Simulation summary

ScIn3GaN5 [R3m], -0.75% biaxial strain in the (0001) plane by DFT (r2SCAN) → calculated band-gap energy 0.8 eV
hexagonal tungsten trisulfide [P6/mmm, #191] by DFT (r2SCAN) → V/N 28 Å³ per atom
hexagonal bismuth oxyfluoride [P6₃mc, #186] by DFT (PBEsol) → wavenumber of the lowest-lying optical phonon at the Brillouin zone centre (negative if imaginary) 58.39 1/cm, average high-frequency dielectric constant 5.969, n_∞ (orientational average) 2.443, Δn (n_e − n_o) 0.047; vs observed: BiOF (zavaritskite, P4/nmm): refractive index 2.213 (at 589 nm)
cubic LiTiPdTl [F4̄3m, #216] by PET-OMAD-S (machine-learned potential) → wavenumber of the lowest-lying optical phonon at the Brillouin zone centre (negative if imaginary) 150.1 1/cm, direction-averaged lattice contribution to the thermal conductivity at room temperature 3.435 W/m-K, directionally averaged lattice thermal conductivity at room temperature without isotope scattering 3.494 W/m-K
orthorhombic Mg₄ZnS₂Se₃ [Imm2, #44], ε_biax = +1.5% in the (001) plane, all other strains zero by hybrid DFT (HSE06) → calculated minimum vertical band gap 3.481 eV
tetragonal Be₂SnSiP₄ [I4̄, #82], (001) in-plane biaxial strain of +1% by DFT (PBEsol) → V/N 18 Å³ per atom
Pb2O3 [R-3] by DFT (r2SCAN) (remark: doubtful: it relaxed to a cell whose proportions differ from the given one's by over 8%) → average high-frequency dielectric constant 5.363, n_∞ (orientational average) 2.316
RuPt [P4/nmm] by DFT (r2SCAN) → a 2.711 Å, length of lattice vector c 7.830 Å, ρ_calc 17.08 g/cc, mean nearest-neighbor separation 2.651 Å
Ge2STe [Pmn21] by DFT (LDA) → wavenumber of the lowest-lying optical phonon at the Brillouin zone centre (negative if imaginary) 35.42 1/cm
monoclinic ordered Mg₀.₂₅Cd₀.₇₅S [C2/m, #12] by LC-ωPBE → V/N 19 Å³ per atom
rhombohedral NaTlS₂ [R3m, #160] by RPA@r2SCAN → formation energy per atom -0.7 eV per atom
orthorhombic As₄Se₃O₄ [Amm2, #38] by DFT (PBEsol) → V/N 16 Å³ per atom